Compound & System & Functional & Remark & Result \\
\hline
free pair of neutral vanadium and rhodium atoms & most stable electronic state found, E = 0 for the dissociated atoms & scalar-relativistic Hartree-Fock & not checked against measurements & V(r = 1.2 Å) 41.00 eV; V(r = 1.3 Å) 25.24 eV; V(r = 1.4 Å) 15.47 eV; V(r = 1.5 Å) 9.796 eV; V(r = 1.6 Å) 6.582 eV; V(r = 1.8 Å) 3.469 eV \\
free pair of neutral helium and calcium atoms & most stable electronic state found, E = 0 for the dissociated atoms & scalar-relativistic LDA & not checked against measurements & V(r = 1.2 Å) 8.102 eV; V(r = 1.3 Å) 5.506 eV; V(r = 1.4 Å) 3.745 eV; V(r = 1.5 Å) 2.570 eV; V(r = 1.6 Å) 1.797 eV; V(r = 1.8 Å) 0.965 eV \\
free pair of neutral manganese and tantalum atoms & most stable electronic state found, E = 0 for the dissociated atoms & scalar-relativistic ωB97M-V & not checked against measurements & V(r = 0.3 Å) 10045.2 eV; V(r = 0.35 Å) 6673.6 eV; V(r = 0.4 Å) 4519.2 eV; V(r = 0.45 Å) 3136.4 eV; V(r = 0.5 Å) 2237.1 eV; V(r = 0.6 Å) 1204.7 eV \\
free pair of neutral vanadium and rubidium atoms & most stable electronic state found, E = 0 for the dissociated atoms & scalar-relativistic r2SCAN & not checked against measurements; r2SCAN's free V atom has a configuration that isn't the lowest in CCSD(T) & V(r = 0.9 Å) 197.0 eV; V(r = 1 Å) 126.9 eV; V(r = 1.1 Å) 83.44 eV; V(r = 1.2 Å) 55.06 eV; V(r = 1.3 Å) 36.82 eV; V(r = 1.4 Å) 24.73 eV \\
an isolated pair of neutral Mn and Se atoms & lowest electronic state found, relative to the separate atoms & scalar-relativistic Hartree-Fock & not checked against measurements & V(r = 2 Å) 0.254 eV \\
an isolated pair of neutral Tc and Os atoms & lowest electronic state found, relative to the separate atoms & scalar-relativistic Hartree-Fock & not checked against measurements & V(r = 0.35 Å) 10882.1 eV; V(r = 0.4 Å) 7457.5 eV; V(r = 0.45 Å) 5186.7 eV; V(r = 0.5 Å) 3660.9 eV; V(r = 0.6 Å) 1967.0 eV; V(r = 0.7 Å) 1129.9 eV \\
free pair of neutral neon and silicon atoms & most stable electronic state found, E = 0 for the dissociated atoms & scalar-relativistic PBE0 & not checked against measurements & V(r = 0.35 Å) 941.1 eV; V(r = 0.4 Å) 672.9 eV; V(r = 0.45 Å) 499.7 eV; V(r = 0.5 Å) 384.7 eV; V(r = 0.6 Å) 248.6 eV; V(r = 0.7 Å) 148.6 eV \\
free pair of neutral cobalt and strontium atoms & most stable electronic state found, E = 0 for the dissociated atoms & scalar-relativistic MP2 & not checked against measurements; less sure, as one determinant describes the pair poorly & V(r = 2 Å) 0.370 eV \\